First-principles data

## W2S3Te, V substituting for W (next to 5 S and 1 Te) in a sheet, 1 in 12
r2SCAN+rVV10 results
substitution energy: -0.26 eV

## V₆MnRu in Amm2, no. 38, neutral vanadium-on-Ru antisite defect, 32 atoms per supercell
PBEsol results
electronic density of states near the Fermi level (within about 0.4 eV): 0.984 states/eV per atom

## RuCoNi in C2/m, (100) surface, 15.7 Å film
MACE-MPA-0 (machine-learned potential) results
surface energy: 2.49 J/m^2

## Zr₁₀Ga₆C in P3̄1m, no. 162, neutral Zr vacancy defect (Vac(Zr)) (site 2 of 3), 34-site supercell, all Δμ = 0 relative to the elemental phases
r2SCAN+SOC results
remark: doubtful: it includes the strain energy of another functional's geometry
E_form: 2.59 eV